Relaxed structures from a DFT study of O at the Σ5 (210)[001] symmetric tilt grain boundary in bcc W

They can include metastable forms and reference structures, such as a clean host or a free molecule. Learned potentials proposed many of the starting structures, and made any amorphous part.

A bicrystal and its third vector (OW146), relaxed in r2SCAN:
147
Lattice="12.6759 0 0.0121 0 7.0861 0.0002 0.0253 0.0007 26.5189" pbc="T T T"
W 3.175 1.66 0.003
W 10.778 1.754 0.136
W 0.673 1.753 0.32
W 5.543 4.137 1.035
W 2.366 4.175 1.058
W 8.751 4.181 1.051
W 11.907 4.213 1.064
W 7.132 6.475 1.425
W 4.016 6.428 1.464
W 10.298 6.395 1.513
W 0.833 6.361 1.568
W 5.563 1.447 2.297
W 8.792 1.417 2.387
W 2.386 1.398 2.485
W 11.905 1.384 2.521
W 0.803 3.532 3.14
W 3.969 3.547 3.106
W 10.339 3.547 3.118
W 7.16 3.553 3.092
W 5.57 5.705 3.71
W 8.737 5.698 3.742
W 2.4 5.683 3.77
W 11.907 5.68 3.784
W 0.817 0.696 4.532
W 3.993 0.703 4.489
W 7.151 0.708 4.458
W 10.316 0.702 4.51
W 2.401 2.839 5.241
W 5.568 2.842 5.189
W 8.74 2.842 5.206
W 11.907 2.841 5.257
W 0.817 4.969 5.919
W 3.987 4.968 5.886
W 7.151 4.972 5.874
W 10.32 4.971 5.896
W 5.568 0.008 6.587
W 8.734 0.007 6.601
W 2.407 7.082 6.632
W 11.905 7.082 6.641
W 3.989 2.12 7.338
W 7.151 2.12 7.32
W 10.316 2.12 7.344
W 0.816 2.114 7.353
W 2.406 4.251 8.032
W 5.57 4.25 7.985
W 8.734 4.251 7.991
W 11.903 4.251 8.039
W 3.979 6.381 8.736
W 7.151 6.392 8.707
W 10.327 6.382 8.743
W 0.817 6.37 8.778
W 2.402 1.375 9.494
W 5.571 1.409 9.457
W 8.732 1.409 9.461
W 11.908 1.376 9.499
W 0.816 3.513 10.109
W 3.998 3.545 10.125
W 10.308 3.545 10.129
W 7.152 3.56 10.103
W 5.567 5.699 10.743
W 8.738 5.698 10.742
W 2.412 5.614 10.899
W 11.893 5.616 10.901
W 3.984 0.675 11.716
W 7.152 0.728 11.68
W 10.32 0.676 11.722
W 0.815 0.815 11.712
W 2.444 2.878 12.177
W 5.589 2.912 12.189
W 8.716 2.911 12.191
W 11.862 2.878 12.179
O 0.815 5.95 12.311
W 7.156 5.341 12.914
W 4.633 5.441 13.21
W 9.681 5.441 13.208
W 2.178 5.129 13.684
W 12.134 5.126 13.686
W 0.816 2.82 14.331
W 3.985 2.892 14.322
W 10.321 2.894 14.325
W 7.153 2.971 14.292
W 5.61 0.64 14.71
W 8.7 0.638 14.71
W 2.446 0.723 14.861
W 11.862 0.725 14.866
W 7.156 5.637 15.562
W 3.966 5.68 15.736
W 10.344 5.681 15.737
W 0.816 5.725 15.826
W 2.385 3.544 16.413
W 5.563 3.536 16.372
W 8.747 3.536 16.375
W 11.923 3.545 16.415
W 3.986 1.398 17.039
W 7.156 1.384 16.982
W 10.324 1.398 17.044
W 0.815 1.419 17.074
W 2.406 6.391 17.817
W 5.581 6.384 17.752
W 8.732 6.384 17.755
W 11.901 6.391 17.822
W 7.157 4.248 18.468
W 0.816 4.251 18.545
W 3.985 4.25 18.504
W 10.325 4.251 18.512
W 2.401 2.122 19.195
W 5.575 2.121 19.157
W 8.74 2.122 19.163
W 11.908 2.123 19.2
W 0.813 0.011 19.944
W 3.988 0.002 19.898
W 10.323 0.005 19.912
W 7.159 7.085 19.864
W 2.401 4.972 20.641
W 5.573 4.971 20.605
W 8.74 4.973 20.614
W 11.908 4.972 20.648
W 0.815 2.845 21.337
W 3.99 2.841 21.285
W 7.157 2.844 21.256
W 10.321 2.842 21.306
W 2.393 0.705 22.04
W 5.574 0.701 21.988
W 8.745 0.704 22.004
W 11.909 0.71 22.061
W 7.158 5.683 22.73
W 0.814 5.707 22.817
W 3.989 5.687 22.753
W 10.323 5.698 22.773
W 5.587 3.536 23.381
W 8.723 3.55 23.394
W 2.418 3.55 23.416
W 11.901 3.553 23.426
W 4.004 1.402 24.039
W 7.158 1.387 23.996
W 10.271 1.418 24.123
W 0.822 1.448 24.226
W 5.556 6.366 24.958
W 8.765 6.395 24.999
W 2.373 6.433 25.063
W 11.933 6.473 25.092
W 0.845 4.137 25.486
W 4.023 4.175 25.463
W 7.158 4.216 25.454
W 10.311 4.182 25.466
W 5.726 1.755 26.204
W 8.301 1.757 26.372
